{"compound": "SiO₂(101) (α-cristobalite, single SiOH: 4.9 nm⁻²)", "system": "surface O atom (bonded to Si, and to Si of the adsorbate; 0.1 Å above the adsorbate-free surface's top heavy atom) beside the adsorbed product of the step O-SiH2(SiH3)* + O3 → O-SiH(SiH3)(OOOH)* (earlier: Si3H8 binds at O-H and loses SiH3 as SiH4), surface coverage 0.61 nm⁻²", "method": "r²SCAN+rVV10", "remark": "the product may have lower forms", "bond length O-Si [Å]": 1.61, "bond length O-Si (to the adsorbate) [Å]": 1.63}
{"compound": "amorphous Si2N2O with 1.7 NH2, 3.4 OH and 3.4 NH per nm²", "system": "surface O atom (bonded to Si, and to W of the adsorbate; 1.1 Å below the adsorbate-free surface's top heavy atom) beside intact adsorbed WF6, coverage 0.85 per nm²", "method": "r²SCAN+rVV10", "remark": "one small patch, and a learned potential made the glass; the surface is metastable, as it has a lower form; a bond of the surface opens", "bond length O-Si [Å]": 1.64, "bond length O-W (to the adsorbate) [Å]": 1.85}